monoclinic rubidium silver gold chloride (Rb2AgAuCl6) (C2/m) by HSE06 -> theoretical least direct gap 0.97 eV
monoclinic titanium trisulphide (TiS3) (P21/m) by vdW-DF-cx -> exfoliation energy 24.1 meV/Å², depth of a free layer's highest filled level below the vacuum's 5.47 eV, net moment of a free layer 0 μB per nm², theoretical excess of a free layer's least direct gap over its band gap 0.00 eV, theoretical excess of a free layer's band gap over the crystal's 0.03 eV